First-principles data

- ZnLiLa₂Cd₈ [Pmm2]: r2SCAN (remark: doubtful: the cell and its end members may not have kept one structure) energy of mixing from Cd4LaZn and Cd4LaLi in the Pmma structure 1.507 meV/atom